DFT results

According to PET-OMat-S (machine-learned potential), a neutral Au interstitial in Au2InAl3 (space group #115) (24-atom cell, from the pure elements) has a defect formation energy of 0.64 eV.
According to MACE-MPA-0 (machine-learned potential), Sc-site Zr in Sc2RuNi (space group #225) (1 in 16) has a substitution energy E_sub of 0.04 eV.
According to PBEsol, Mn-site Au in MnFe3Se4 (space group #111) (1 in 4) has a mean density of states in a window of roughly ±0.4 eV centred on E_F of 0.915 states/eV per atom, a spin polarization around the Fermi energy of -28.89 %, a total magnetization of the cell of 4.118 μ_B and a highest spin magnetic moment among all atomic sites of 2.534 μ_B.
According to r2SCAN, Pt-site Cu (14-fold site) in Pt3NiAl4 (space group #123) (1 in 12) has a substitution energy E_sub of 1.02 eV.